DFT results

Compound & Case & Theory & Remark & Result \\
\hline
polar orthorhombic ZrO₂ with Ce substituting for 12.5% of the cations & (111) epitaxial film, biaxial strain of -2%, alloy modelled by one Zr₂₈Ce₄O₆₄ SQS, spatially uniform switching via a tetragonal structure & DFT-LDA & not checked against measurements & polarization reversal barrier 20.5 meV per formula unit; relative energy of the reversed state (initial state = 0, dopants not redistributed) 11.2 meV per formula unit; ferroelectric polarization Ps along c, half of the total reversal 2P_s 51.4 μC cm⁻² \\
chromium-doped Hf₀.₅Zr₀.₅O₂ in the polar Pca2_1 phase, Cr on 18.8% of cation sites with compensating V_O on 4.69% of O sites & stress-free, one Hf₁₃Zr₁₃Cr₆O₆₁ SQS, homogeneous ferroelectric reversal, oxygen shifting across the cation planes via the Pbcm phase & r²SCAN+rVV10 & not checked against measurements; an electronic state is unsure & polarization reversal barrier 193.6 meV per formula unit; relative energy of the reversed state (initial state = 0, dopants not redistributed) 23.9 meV per formula unit; ferroelectric polarization Ps along c, half of the total reversal 2P_s 80.7 μC cm⁻² \\
ferroelectric orthorhombic Hf₀.₅Zr₀.₅O₂ (space group Pca21) with 3.12% of the anion sites occupied by Se & no applied stress, Hf₁₆Zr₁₆O₆₂Se₂ quasirandom supercell (one configuration), homogeneous reversal via polar-spacer layer interchange & HSE06 on r²SCAN+rVV10 geometries & not checked against measurements; may be too low, as this method's own top may lie elsewhere & polarization reversal barrier 54.3 meV per formula unit \\
wurtzite Zn0.67Mg0.33O with Sc on 8.33% of the cation sites and compensating vacancies on 4.17% of the cation sites & stress-free, one quasi-random Zn26Mg16Sc4O48 cell, uniform polarization reversal through the layered hexagonal structure & DFT-LDA & not checked against measurements & polarization reversal barrier 16.0 meV per formula unit; relative energy of the reversed state (initial state = 0, dopants not redistributed) 11.7 meV per formula unit \\
lanthanum-doped HfO₂ in the polar Pca2_1 phase, La on 6.25% of cation sites with compensating V_O on 1.56% of O sites & (001) film, εxx = εyy = -3%, single SQS cell (Hf₃₀La₂O₆₃), lowest unconstrained switching pathway found, 32 f.u. switched & HSE06 on r²SCAN+rVV10 geometries & not checked against measurements; the path passes a structure below both polar states & polarization reversal barrier 29.8 meV per formula unit \\
polar orthorhombic (Pca21) ZrO₂ with N on 3.12% of the anion sites and compensating vacancies on 1.56% of the O sites & (111) film at -2% biaxial strain, Zr32O61N2 cell, lowest unconstrained path found for polarization reversal in 32 formula units & HSE06 on r²SCAN+rVV10 geometries & not checked against measurements & polarization reversal barrier 23.2 meV per formula unit \\
polar orthorhombic ZrO₂ (space group Pca2₁) & (011) thin film, +3% biaxial misfit strain, collective polarization reversal with O²⁻ moving across the cation layers, via space group Pbcm & DFT (PBEsol) & not checked against measurements & polarization reversal barrier 132.9 meV per formula unit; ferroelectric polarization Ps along c, half of the total reversal 2P_s 72.3 μC cm⁻² \\
wurtzite Al₀.₇₅Sc₀.₂₅N with Ti on 8.33% of the cation sites and C on 8.33% of the anion sites & zero stress, single Al₃₂Sc₁₂Ti₄C₄N₄₄ SQS, homogeneous polarization switching via the nonpolar h-BN-like phase & HSE06 on r²SCAN+rVV10 geometries & not checked against measurements & polarization reversal barrier 91.4 meV per formula unit \\
polar orthorhombic (Pca21) Hf0.5Zr0.5O2 with Cr on 12.5% of the cation sites and compensating vacancies on 3.12% of the O sites & stress-free, one quasi-random Hf14Zr14Cr4O62 cell, uniform polarization reversal with the polar and spacer layers swapping roles & r²SCAN+rVV10 & not checked against measurements & polarization reversal barrier 26.5 meV per formula unit; relative energy of the reversed state (initial state = 0, dopants not redistributed) 3.3 meV per formula unit; ferroelectric polarization Ps along c, half of the total reversal 2P_s 38.3 μC cm⁻² \\
polar orthorhombic (Pca21) HfO2 with Ba on 3.12% of the cation sites and Ta on 6.25% of the cation sites & stress-free, one quasi-random Hf29Ta2BaO64 cell, lowest unconstrained path found for polarization reversal in 32 formula units & r²SCAN+rVV10 & not checked against measurements & polarization reversal barrier 51.1 meV per formula unit \\
Pca2₁ ZrO₂ with Al on 6.25% and Ta on 6.25% of the cation sites & (001) film, -2% biaxial strain, Zr₂₈Al₂Ta₂O₆₄ SQS cell, homogeneous polarization switching via Pbcm with O crossing the cation planes & r2SCAN meta-GGA & not checked against measurements & polarization reversal barrier 119.9 meV per formula unit; relative energy of the reversed state (initial state = 0, dopants not redistributed) 1.2 meV per formula unit; ferroelectric polarization Ps along c, half of the total reversal 2P_s 71.2 μC cm⁻² \\
wurtzite GaN with Zn on 25% of the cation sites and W on 8.33% of the cation sites & stress-free, one quasi-random Ga32Zn12W4N48 cell, uniform polarization reversal through the layered hexagonal structure & DFT (PBEsol) & not checked against measurements; an electronic state is unsure; a structure has almost no gap, so the k-mesh may be too coarse & polarization reversal barrier 318.2 meV per formula unit; relative energy of the reversed state (initial state = 0, dopants not redistributed) 13.8 meV per formula unit \\
polar orthorhombic Hf₀.₅Zr₀.₅O₂ with Ti substituting for 12.5% of the cations & Hf₁₄Zr₁₄Ti₄O₆₄ SQS (one configuration), (001) film strained biaxially by 0%, collective polarization reversal with role reversal of polar and spacer layers & DFT-LDA & not checked against measurements & polarization reversal barrier 57.2 meV per formula unit; relative energy of the reversed state (initial state = 0, dopants not redistributed) 0.6 meV per formula unit; ferroelectric polarization Ps along c, half of the total reversal 2P_s 57.9 μC cm⁻² \\
polar orthorhombic (Pca21) Hf₀.₅Zr₀.₅O₂ with C on 1.56% of the anion sites and compensating vacancies on 1.56% of the O sites & zero pressure, single Hf₁₆Zr₁₆CO₆₂ SQS realization, uniform (no nucleation or domain walls) switching through the tetragonal phase & DFT-LDA & not checked against measurements & polarization reversal barrier 28.7 meV per formula unit; relative energy of the reversed state (initial state = 0, dopants not redistributed) -0.5 meV per formula unit; ferroelectric polarization Ps along c, half of the total reversal 2P_s 49.4 μC cm⁻² \\
Be-Ti co-doped wurtzite AlN with 4.17% Be and 4.17% Ti on the cation sites & fully relaxed, one Al₄₄Be₂Ti₂N₄₈ SQS, lowest unconstrained polarization switching pathway found for 48 f.u. & r2SCAN meta-GGA & not checked against measurements & polarization reversal barrier 80.3 meV per formula unit \\
Ca-Si co-doped wurtzite AlN with 16.7% Ca and 16.7% Si on the cation sites & (0001) film, εxx = εyy = +2%, single SQS cell (Al₃₂Ca₈Si₈N₄₈), lowest unconstrained switching pathway found, 48 f.u. switched & DFT (PBEsol) & not checked against measurements & polarization reversal barrier 61.2 meV per formula unit \\
Pca2₁ HfO₂ with Si on 3.12% and Ce on 3.12% of the cation sites & fully relaxed, one Hf₃₀SiCeO₆₄ SQS, lowest unconstrained polarization switching pathway found for 32 f.u. & r2SCAN meta-GGA & not checked against measurements; the saddle is unconfirmed & polarization reversal barrier 22.7 meV per formula unit \\
polar orthorhombic HfO₂ with Ce substituting for 12.5% of the cations & (111) epitaxial film, biaxial strain of 0%, alloy modelled by one Hf₂₈Ce₄O₆₄ SQS, spatially uniform switching via a tetragonal structure & r²SCAN+rVV10 & not checked against measurements & polarization reversal barrier 61.3 meV per formula unit; relative energy of the reversed state (initial state = 0, dopants not redistributed) 3.5 meV per formula unit; ferroelectric polarization Ps along c, half of the total reversal 2P_s 48.8 μC cm⁻²; out-of-plane component of the spontaneous polarization (Ps) 28.4 μC cm⁻² \\
Pca2₁ HfO₂ with Mg on 3.12% and Ta on 6.25% of the cation sites & no applied stress, Hf₂₉Ta₂MgO₆₄ quasirandom supercell (one configuration), homogeneous reversal via polar-spacer layer interchange & HSE06 on r²SCAN+rVV10 geometries & not checked against measurements; may be too low, as this method's own top may lie elsewhere & polarization reversal barrier 36.8 meV per formula unit \\
o-Hf₀.₅Zr₀.₅O₂ (Pca2₁, polar) with 1.56% of O sites vacant and uncompensated & (111) film, +2% biaxial strain, Hf₁₆Zr₁₆O₆₃ SQS cell, homogeneous polarization switching via Pbcm with O crossing the cation planes & r2SCAN meta-GGA & not checked against measurements & polarization reversal barrier 170.3 meV per formula unit; relative energy of the reversed state (initial state = 0, dopants not redistributed) -3.4 meV per formula unit; ferroelectric polarization Ps along c, half of the total reversal 2P_s 71.8 μC cm⁻² \\
Pca2₁ Hf₀.₅Zr₀.₅O₂ with La on 6.25% and Ta on 6.25% of the cation sites & (001) film, εxx = εyy = -2%, single SQS cell (Hf₁₄Zr₁₄La₂Ta₂O₆₄), lowest unconstrained switching pathway found, 32 f.u. switched & r2SCAN meta-GGA & not checked against measurements & polarization reversal barrier 31.1 meV per formula unit \\
wurtzite Al0.75Sc0.25N with Be on 8.33% of the cation sites and O on 8.33% of the anion sites & stress-free, one quasi-random Al32Sc12Be4N44O4 cell, lowest unconstrained path found for polarization reversal in 48 formula units & DFT (PBEsol) & not checked against measurements & polarization reversal barrier 61.0 meV per formula unit \\
wurtzite AlN with Sr on 4.17% of the cation sites and Si on 4.17% of the cation sites & stress-free, one quasi-random Al44Sr2Si2N48 cell, uniform polarization reversal through the layered hexagonal structure & r²SCAN+rVV10 & not checked against measurements & polarization reversal barrier 287.6 meV per formula unit; relative energy of the reversed state (initial state = 0, dopants not redistributed) 4.4 meV per formula unit; ferroelectric polarization Ps along c, half of the total reversal 2P_s 132.9 μC cm⁻² \\
Mg-Si co-doped wurtzite GaN with 16.7% Mg and 16.7% Si on the cation sites & ε = +2% (biaxial), (0001) film, Ga₃₂Mg₈Si₈N₄₈ SQS supercell, collective wurtzite-to-wurtzite inversion via the layered-hexagonal geometry & DFT (PBEsol) & not checked against measurements & polarization reversal barrier 405.1 meV per formula unit; relative energy of the reversed state (initial state = 0, dopants not redistributed) 2.9 meV per formula unit; ferroelectric polarization Ps along c, half of the total reversal 2P_s 126.2 μC cm⁻² \\
wurtzite-structure GaN with 8.33% of its cation sites occupied by In & (0001) film, εxx = εyy = 0%, single SQS cell (Ga₄₄In₄N₄₈), lowest unconstrained switching pathway found, 48 f.u. switched & DFT-LDA & not checked against measurements & polarization reversal barrier 120.1 meV per formula unit \\
polar orthorhombic (Pca21) Hf0.5Zr0.5O2 with Ba on 3.12% of the cation sites and compensating vacancies on 1.56% of the O sites & (001) film at -1% biaxial strain, one quasi-random Zr16Hf15BaO63 cell, uniform polarization reversal with the polar and spacer layers swapping roles & DFT (PBEsol) & not checked against measurements & polarization reversal barrier 68.0 meV per formula unit; relative energy of the reversed state (initial state = 0, dopants not redistributed) 30.8 meV per formula unit; ferroelectric polarization Ps along c, half of the total reversal 2P_s 52.5 μC cm⁻² \\
wurtzite AlN with Ca on 16.7% of the cation sites and Zr on 16.7% of the cation sites & (0001) film at -1% biaxial strain, one quasi-random Al32Ca8Zr8N48 cell, uniform polarization reversal through the layered hexagonal structure & HSE06 on r²SCAN+rVV10 geometries & not checked against measurements & polarization reversal barrier 361.8 meV per formula unit \\
Sr-Si co-doped wurtzite AlN with 8.33% Sr and 8.33% Si on the cation sites & fully relaxed, one Al₄₀Sr₄Si₄N₄₈ SQS, lowest unconstrained polarization switching pathway found for 48 f.u. & DFT-LDA & not checked against measurements & polarization reversal barrier 77.7 meV per formula unit \\
wurtzite AlN with hafnium substituted on 6.25% of cation sites and a compensating cation-vacancy concentration of 2.08% of cation sites & (0001) film, εxx = εyy = +3%, single SQS cell (Al₄₄Hf₃N₄₈), lowest unconstrained switching pathway found, 48 f.u. switched & r2SCAN meta-GGA & not checked against measurements & polarization reversal barrier 64.4 meV per formula unit \\
polar orthorhombic Hf₀.₅Zr₀.₅O₂ with Sn substituting for 6.25% of the cations & (001) film, εxx = εyy = -2%, single SQS cell (Hf₁₅Zr₁₅Sn₂O₆₄), lowest unconstrained switching pathway found, 32 f.u. switched & r2SCAN meta-GGA & not checked against measurements; the path passes a structure below both polar states & polarization reversal barrier 31.6 meV per formula unit \\
Zn-Hf co-doped wurtzite GaN with 16.7% Zn and 16.7% Hf on the cation sites & (0001) film, εxx = εyy = -2%, single SQS cell (Ga₃₂Zn₈Hf₈N₄₈), lowest unconstrained switching pathway found, 48 f.u. switched & DFT-LDA & not checked against measurements & polarization reversal barrier 106.4 meV per formula unit \\
wurtzite-structure ZnS with 4.17% of its cation sites occupied by Mg & zero stress, single Zn₄₆Mg₂S₄₈ SQS, homogeneous polarization switching via the nonpolar h-BN-like phase & r2SCAN meta-GGA & not checked against measurements & polarization reversal barrier 335.1 meV per formula unit; relative energy of the reversed state (initial state = 0, dopants not redistributed) 0.0 meV per formula unit \\